Compound	System	Method	Remark	Core-level Cl 2p binding-energy shift (relative to Cl on Se's site at charge +1) [eV]
zinc-blende ZnSe	zinc monovacancy paired with a chlorine dopant on a selenium site, charge -1, atom: Cl with 3 Zn at 2.47 to 2.48 Å, part of the defect	PBEsol ΔSCF on r²SCAN geometries	such values missed their lab check, which had only other elements	-0.72